Computed values

[r²SCAN+rVV10] Fd-3m ZrMo2(100) on Pnma Sb2S3(100) (remark: this method failed a lab check: work of separation): interface separation energy = 3.64 J/m^2
[r²SCAN+rVV10] tetragonal BiOI(001) on top of cubic Ge(100): interface separation energy = 0.322 J/m^2, d_min (film–substrate) = 3.15 Å, interface dipole potential step ΔV = -0.488 eV
[r²SCAN+rVV10] rhombohedral RbPrSe2(10-11) on top of rhombohedral KDyS2(10-14): interface separation energy = 0.379 J/m^2, d_min (film–substrate) = 2.90 Å, interface dipole potential step ΔV = -0.422 eV
[r²SCAN+rVV10] CsCl-type TbMg(100) on top of tetragonal ZnGa2S4(100) (remark: this method failed a lab check: work of separation): interface separation energy = 3.25 J/m^2
[r²SCAN+rVV10] tetragonal MoSi2(110) on top of D019 Ti3Al(0001), fit 3: interface separation energy = 4.19 J/m^2, d_min (film–substrate) = 2.51 Å, work function difference (MoSi2 minus Ti3Al) = -0.214 eV
[r²SCAN+rVV10] Au(001) on Mo2C(111) (ζ-Fe2N structure): work of interfacial separation per unit area = 3.07 J/m^2, adhesion work (no more than twice the surface energy of the metal) = 2.79 J/m^2, wetting angle = 0 degrees, vertical distance across the interface = 1.33 Å
[r²SCAN+rVV10] 3C-Ag(111) on top of tetragonal Ca4As2O(001), fit 2 (remark: this method failed a lab check: work of separation): interface separation energy = 1.07 J/m^2
[r²SCAN+rVV10] tetragonal CuBSe2(101) on top of orthorhombic AlInN2(100) [wurtzite (11-20)]: interface separation energy = 1.31 J/m^2, d_min (film–substrate) = 1.88 Å, interface dipole potential step ΔV = 0.319 eV
[r²SCAN+rVV10] hexagonal NdGa2(10-12) on top of chalcopyrite-type ZnSnSb2(110) (remark: this method failed a lab check: work of separation): interface separation energy = 1.72 J/m^2
[r²SCAN+rVV10] cubic HfN(100) on top of cubic GeTe(100) (remark: this method failed a lab check: work of separation): interface separation energy = 1.41 J/m^2
[r²SCAN+rVV10] monoclinic ZrTe3(001) on top of fcc Cu(110), fit 2: interface separation energy = 1.33 J/m^2, d_min (film–substrate) = 2.55 Å, work function difference (ZrTe3 minus Cu) = 0.536 eV
[r²SCAN+rVV10] cubic BaSnO3(110) on top of β-BaCu4S3(011): interface separation energy = 0.913 J/m^2, d_min (film–substrate) = 1.92 Å, interface dipole potential step ΔV = 0.187 eV